* low-density non-crystalline InGaZnO$_4$ (mass density 5.24 g/cm³), In atom (bonded to 4 O and 1 H; to 5 O without the defect; 2.09 Å from the defect) at interstitial H (charge -1; as H on metal; nearest metals In at 1.9 Å, In at 2.1 Å, Ga at 3.1 Å, Ga at 3.1 Å and Zn at 3.4 Å): r2SCAN (remark: not checked against measurements; a learned potential made the glass; usually not the lowest form at this charge; without the cell's charged background, about 0.2 eV higher per unit of positive charge; with the core hole its sign may differ) In 1s XPS binding energy shift (initial-state approximation) referenced to the mean of all In sites in the defect-free film -0.09 eV, In 1s binding energy shift in the initial-state approximation, relative to the same atom without the defect -0.06 eV